Formula & Symmetry & Case & Method & Result \\
\hline
La2Y2O4TeSe & Amm2 & - & r2SCAN & maximum distance from Y to its first-shell neighbors 2.244 Å \\
yttria & Pbcn & at 20 GPa & r2SCAN & maximum distance from Y to its first-shell neighbors 2.319 Å; relative volume variation -9.803 % \\
LaLuY$_2$O$_6$ & Pm & -1% uniaxial strain along [100] & r2SCAN & maximum distance from Y to its first-shell neighbors 2.545 Å; mean strain normal to the load axis 0.264 % \\
YBS$_3$ & C2/m & +2.25% biaxial strain in the (001) plane & HSE06 & maximum distance from Y to its first-shell neighbors 3.027 Å; out-of-plane strain normal to (001) -2.073 % \\